| Formula | System | Theory | Remark | Result |
|---|---|---|---|---|
| orthorhombic (Pca2_1) HfO2(001) ferroelectric capacitor with Mo(110) electrodes at zero bias | 8 cation planes thick, bcc Mo strained to fit the film, abrupt single-domain model, polarization counted from cubic fluorite, with 1/2 H added for each outermost cation at its top interface, at the bottom electrode | TASK on r²SCAN+rVV10 geometries | the same calculation in r2SCAN+rVV10 missed its lab check; includes any change in the interface's bonding | change in the electron barrier on polarization switching (pointing away from the electrode minus toward it) -0.46 eV |
| ionization equilibrium [Co(C2H6O7P2)(H2O)4]⁺ ⇌ H⁺ + [Co(C2H5O7P2)(H2O)3] + H2O in aqueous media | ligand, in any protonation state: 1-hydroxyethane-1,1-diphosphonate | r²SCAN-D4/SMD//B3LYP-D4 with 12 explicit outer waters | the same calculation in ωB97M-V/SMD missed its lab check; the method's mean absolute error on like measurements is 2.6 log units; a ligand is largely a radical, so the oxidation state is only formal | pKa at 25 °C 2.7 |
| α-cristobalite SiO2(101) surface with a single-silanol density of 4.9 nm⁻² | reaction O-H* + Ni(dmamp)2 → O-Ni(dmamp)* + Hdmamp (first ligand exchange; dmamp = 1-dimethylamino-2-methyl-2-propoxo), 1.63 nm² supercell | RPBE//r²SCAN+rVV10 | r2SCAN+rVV10 missed its lab check on barriers; a higher saddle may lie on the way; a lower path may exist; a spin crossing wasn't calculated | activation barrier (from the adsorbed state) 1.08 eV; transition-state energy (relative to the separated reactants) 0.91 eV; reverse barrier (from the adsorbed products) 0.10 eV; overall barrier (largest rise from any state to a later one, desorption included) 1.08 eV |
| free-standing (010) slab of polar orthorhombic (Pca21) HfO2 with 6 cation layers | polar axis c, 2×1 cell, bare, doped with 1 Al for Hf and 1 interstitial H per 53 Å² cell, dopants in the second cation layer at the face with the higher vacuum level before doping | r²SCAN+rVV10 | not checked against measurements | mean effective coordination number of Al 5.8; mean bond length of Al 1.901 Å; mean Bader charge of Al 2.52 e; shortest distance from Al to H 2.41 Å; mean change in the bond vectors far from the dopants 0.10 Å |
| one additional Cl atom incorporated in an amorphous W64B20N16 matrix | in one cell, at the highest saddle of the easiest endless path, with nearby atoms W 2.22, W 2.27, W 2.28, W 2.42, W 2.62 Å away, without zero-point energy | PBEsol on rescaled r²SCAN geometries | not checked against measurements; a most stable site has a host atom moved to another place, and a lower one may have been missed; for H in metallic glasses such barriers are mostly above the measured ones; a learned potential made the glass | activation energy of diffusion 3.75 eV |
| SiH3Cl(a) → SiH2Cl(a) + H(a) on Si-terminated Mo3Si(110) predosed to a coverage of 17.7 F atoms/nm² | supercell area of 1.35 nm² | rev-vdW-DF2 | not checked against measurements; the surface itself rearranges | reaction energy (each species adsorbed separately) 1.72 eV |
| diffusion of oxygen along a Σ7 (321)[-111] symmetrical tilt grain boundary in face-centered cubic copper | - | PBEsol | the same calculation in r2SCAN missed its lab check | migration barrier of the interstitial O (along [-111]) 0.63 eV; migration barrier of the interstitial O (along [1-45]) 0.63 eV |
| a 2-atom Fe cluster on Mo(110) | lowest form found, unreacted with the surface | RPBE | the same calculation in r2SCAN+rVV10 missed its lab check | binding energy per atom against isolated adatoms (positive if bound) 0.12 eV; energy to detach one atom as an isolated adatom 0.24 eV; energy per atom relative to the bulk metal 0.38 eV; binding energy per atom against free atoms (positive if bound) 3.89 eV |